DFT results

Task: estimate the RPBE-D3//r²SCAN+rVV10 result for SiH3(NMe2) adsorbed on a free monolayer of MoS2 (molecular adsorption, coverage 0.72 nm⁻²) (remark: not checked against measurements).
Answer: adsorption energy E_ads (negative = exothermic) -0.50 eV

Q: What does rev-vdW-DF2 give for CO₂ on Al/Ni-terminated NiAl(110) in the presence of preadsorbed CO (4.3 × 10¹⁴ cm⁻²) (0.94 nm² surface supercell) (remark: this method missed its lab check on clean surfaces)?
A: The E_ads (negative if bound) is -0.74 eV and the shift in adsorption energy vs. the clean surface (positive if weaker) is -0.04 eV.

Q: What does r²SCAN+rVV10 give for OsCp2 adsorbed on hydroxylated α-Al2O3(0001), with 15.3 bridging OH per nm² (molecular adsorption, coverage 0.73 nm⁻²) (remark: not checked against measurements)?
A: The adsorption energy E_ads (negative = exothermic) is -0.85 eV.

Task: estimate the r²SCAN+rVV10 result for the HCl/GaSb(110) adsorption system with a bare substrate (molecular adsorption, coverage 0.63 nm⁻²) (remark: this method missed its lab check).
Answer: adsorption energy E_ads (negative = exothermic) -0.46 eV

Task: estimate the r²SCAN+rVV10//rev-vdW-DF2 result for Al(Me-amd)(C₂H₅)₂/CoAl(110) (Al/Co termination) (Me-amd: N,N'-dimethylacetamidinate) (remark: the same calculation in rev-vdW-DF2 missed its lab check; the slab's lower magnetic state isn't used).
Answer: E_ads (negative if bound) -2.20 eV and formation energy relative to Al(s), CH₄(g), NH₃(g) and H₂(g) 4.82 eV

Q: What does rev-vdW-DF2//r²SCAN+rVV10 give for NH₃ adsorbed at the a-HfO₂ surface with an F density of 6.7 per nm² (molecular adsorption, coverage 0.84 nm⁻²) (remark: not checked against measurements; one small patch, and a learned potential made the glass; the surface is metastable, as it has a lower form; a bond of the surface opens)?
A: The adsorption energy E_ads (negative = exothermic) is -1.47 eV.

Task: estimate the r²SCAN+rVV10//rev-vdW-DF2 result for Ru(chd)(CO)3 adsorbed on Ru(0001) precovered with 7.5 O per nm² (1.59 nm² cell, chd: 1,3-cyclohexadiene) (remark: the same calculation in rev-vdW-DF2 missed its lab check on clean surfaces).
Answer: E_ads (negative if bound) -3.08 eV and shift in adsorption energy vs. the clean surface (positive if weaker) 1.31 eV

Task: estimate the rev-vdW-DF2 result for atomic Cl adsorbed on Rh(111) precovered with 6.0 I per nm² (1.01 nm² cell) (remark: this method missed its lab check on clean surfaces).
Answer: E_ads (negative if bound) -3.02 eV and shift in adsorption energy vs. the clean surface (positive if weaker) 0.59 eV

Task: estimate the r²SCAN+rVV10 result for SiH₂I₂ adsorbed on α-cristobalite SiO₂(101) with 2.4 –OSi(CH3)3 and 2.4 –OH per nm² (molecular adsorption, coverage 0.61 nm⁻²) (remark: not checked against measurements; one of several forms of this termination).
Answer: adsorption energy E_ads (negative = exothermic) -0.46 eV

Task: estimate the vdW-DF2 result for BBr₃ on clean Cu(111) (molecular adsorption, coverage 1.14 nm⁻²) (remark: the same calculation in r2SCAN+rVV10 missed its lab check; at best metastable, as a reacted form is lower in r2SCAN+rVV10).
Answer: adsorption energy E_ads (negative = exothermic) -0.19 eV

Task: estimate the HSE06-D3//r²SCAN+rVV10 result for CH₄ adsorbed on F-terminated Si(100)-(2×1) with one F per dimer atom (molecular adsorption, coverage 0.85 nm⁻²) (remark: not checked against measurements).
Answer: adsorption energy E_ads (negative = exothermic) -0.12 eV

Task: estimate the RPBE-D3//r²SCAN+rVV10 result for thiophene adsorbed on β-Si3N4(0001) with 6.0 NH2 and 6.0 NH per nm² (coverage 0.67 per nm², intact) (remark: not checked against measurements).
Answer: adsorption energy E_ads (negative = exothermic) -0.42 eV

Task: estimate the HSE06-D3//r²SCAN+rVV10 result for TiCl₄/fluorinated rutile-TiO₂(110) (F_t 5.2 nm⁻², F_br 5.2 nm⁻²) (molecular adsorption, coverage 0.87 nm⁻²) (remark: not checked against measurements; depends on the slab's thickness; the surface is metastable, as it has a lower form).
Answer: adsorption energy E_ads (negative = exothermic) -0.54 eV

Task: estimate the vdW-DF2 result for O₂/NH-terminated TiN(111), NH filling the next N layer (molecular adsorption, coverage 1.08 nm⁻²) (remark: not checked against measurements; an idealized termination; a bond of the surface opens).
Answer: adsorption energy E_ads (negative = exothermic) -2.55 eV

Task: estimate the r²SCAN+rVV10//rev-vdW-DF2 result for the cyclo[CH₂CH₂CH₂CH₂CH₂CH₂] ring on Si-terminated WSi₂(112) (tetragonal phase) (remark: the same calculation in rev-vdW-DF2 missed its lab check).
Answer: E_ads (negative if bound) -0.47 eV and formation energy referenced to gas-phase CH₄ and H₂ 3.87 eV

Q: What does HSE06-D3//r²SCAN+rVV10 give for SiCl₄ on (111)-oriented diamond with a single hydrogen atom bonded to every surface carbon (molecular adsorption, coverage 1.14 nm⁻²) (remark: not checked against measurements)?
A: The adsorption energy E_ads (negative = exothermic) is -0.41 eV.

Task: estimate the RPBE-D3//r²SCAN+rVV10 result for B2H6 adsorbed on bare bixbyite Y2O3(111) (coverage 0.52 per nm², intact) (remark: not checked against measurements; at best metastable, as a reacted form is lower in r2SCAN+rVV10).
Answer: adsorption energy E_ads (negative = exothermic) -0.58 eV

Q: What does RPBE-D3//r²SCAN+rVV10 give for OH adsorbed on hydroxylated bixbyite In2O3(111), with 3.4 bridging OH per nm² (molecular adsorption, coverage 0.56 nm⁻²) (remark: not checked against measurements; a bond of the surface opens)?
A: The adsorption energy E_ads (negative = exothermic) is -1.06 eV.

Task: estimate the r²SCAN+rVV10//rev-vdW-DF2 result for H₂ on Si-terminated C54 TiSi₂(111) with 8.8 preadsorbed Si atoms per nm² (1.36 nm² surface supercell) (remark: the same calculation in rev-vdW-DF2 missed its lab check on clean surfaces).
Answer: E_ads (negative if bound) -0.04 eV and shift in adsorption energy vs. the clean surface (positive if weaker) 0.00 eV

Q: What does RPBE-D3//r²SCAN+rVV10 give for InCl3 adsorbed on bare amorphous InGaZnO4 (coverage 0.86 per nm², intact) (remark: not checked against measurements; one small patch, and a learned potential made the glass; counts from the monomer, though the vapour can be largely dimers)?
A: The adsorption energy E_ads (negative = exothermic) is -2.63 eV.

Q: What does vdW-DF2 give for HfF₄ on clean Co(0001) (molecular adsorption, coverage 1.19 nm⁻²) (remark: the same calculation in r2SCAN+rVV10 missed its lab check)?
A: The adsorption energy E_ads (negative = exothermic) is -0.34 eV.

Q: What does RPBE//rev-vdW-DF2 give for an adsorbed Br atom on γ-TiAl(110) with Al termination (remark: the same calculation in rev-vdW-DF2 missed its lab check)?
A: The E_ads (negative if bound) is -2.73 eV and the formation energy referenced to gas-phase HBr and H₂ is -1.14 eV.

Q: What does RPBE-D3//r²SCAN+rVV10 give for aniline adsorbed on bare AlN(10-10) (coverage 1.08 per nm², intact) (remark: not checked against measurements)?
A: The adsorption energy E_ads (negative = exothermic) is -2.11 eV.

Task: estimate the ωB97M-V//r²SCAN+rVV10 result for AlMe2Cl-adsorbed Ge(110) slab with one H atom on each top Ge atom (molecular adsorption, coverage 0.74 nm⁻²) (remark: not checked against measurements; counts from the monomer, though the vapour can be largely dimers).
Answer: adsorption energy E_ads (negative = exothermic) -0.56 eV